{"formula": "amorphous form of InGaZnO4", "case": "Ga atom (bonded to 4 O; 3.42 Å from the defect) at an O vacancy holding one H (charge +1; as H on metal; the missing O was bonded to 2 In and 1 Zn; nearest metals In at 2.1 Å, In at 2.1 Å, Zn at 2.3 Å, Ga at 2.9 Å and Zn at 3.1 Å)", "xc": "r2SCAN", "remark": "such values missed their lab check; a learned potential made the glass; the structure isn't a minimum in HSE06", "quadrupole coupling C_Q of ⁷¹Ga [MHz]": -19.6, "field-gradient asymmetry η": 0.74}